## NbVMn$_2$ (P4/mmm), Mg$_\text{Mn}$ defect, dopant: Mg, 25%
revTPSS results
density of states within about 0.4 eV of the Fermi level: 0.747 states/eV per atom

## Mg$_2$YPt$_9$ (P4/mmm), Ag$_\text{Mg}$ defect, site fraction 1/4
r²SCAN results
density of states within about 0.4 eV of the Fermi level: 0.769 states/eV per atom

## Nb$_4$W$_2$C$_5$ (C2), N$_\text{C}$ defect (site 4 of 5), site fraction 1/15
HISS results
density of states within about 0.4 eV of the Fermi level: 0.323 states/eV per atom

## Chevrel-phase YMo$_6$Se$_8$, Br$_\text{Se}$ defect (next to 3 Mo and 1 Y), site fraction 1/16
vdW-DF-C09 results
density of states within about 0.4 eV of the Fermi level: 0.286 states/eV per atom

## Nb$_2$CoRuAl (C2/c)
optB88-vdW results
density of states within about 0.4 eV of the Fermi level: 0.900 states/eV per atom

## Mg$_5$Ag$_4$Cu (P4/mmm), v$_\text{Ag}$[0] defect (8-fold site), 40 atoms/cell
PBEsol results
density of states within about 0.4 eV of the Fermi level: 0.293 states/eV per atom

## Ta4InC3 (P63/mmc)
r²SCAN results
density of states within about 0.4 eV of the Fermi level: 0.273 states/eV per atom

## CaZnGe (P-6m2), v$_\text{Ca}$[0] defect (site 1 of 2), 36 atoms/cell
r²SCAN results
remark: doubtful: the average over energy may be far from the value at the Fermi level itself, and can even change the other way
density of states within about 0.4 eV of the Fermi level: 0.274 states/eV per atom

## WAlO$_4$ (Cmmm), Cd$_\text{W}$ defect, site fraction 1/4
r²SCAN results
density of states within about 0.4 eV of the Fermi level: 0.003 states/eV per atom

## HfTiRh6 (P4/mmm), neutral Rh-on-Ti antisite, 32-atom cell
HSE06 results
density of states within about 0.4 eV of the Fermi level: 0.589 states/eV per atom

## CaLaNi$_4$In$_2$ (Pmm2), La$_\text{In}$[0] defect (site 1 of 2), 32 atoms/cell
LDA results
density of states within about 0.4 eV of the Fermi level: 0.746 states/eV per atom

## Ta$_2$TiSi$_3$C$_6$ (P3m1), Ti$_\text{Ta}$[0] defect (site 1 of 2), 36 atoms/cell
r²SCAN results
density of states within about 0.4 eV of the Fermi level: 0.289 states/eV per atom

## La$_2$Ir$_4$GaAs$_3$ (P-4m2), v$_\text{Ir}$[0] defect (site 3 of 3), 30 atoms/cell
vdW-DF2 results
density of states within about 0.4 eV of the Fermi level: 0.586 states/eV per atom

## Sr3Ag8In3 (C2/m), neutral In-on-Ag antisite (6-fold site), 28-atom cell
HSE06 results
density of states within about 0.4 eV of the Fermi level: 0.383 states/eV per atom

## Pd3Au2In3 (P63/mcm), Hg substituting for Au, 1 in 8
GAM results
density of states within about 0.4 eV of the Fermi level: 0.417 states/eV per atom

## Ni$_6$Sn$_7$Bi (Pm), Pb$_\text{Sn}$ defect (site 5 of 7), site fraction 1/14
HSE12 results
density of states within about 0.4 eV of the Fermi level: 0.280 states/eV per atom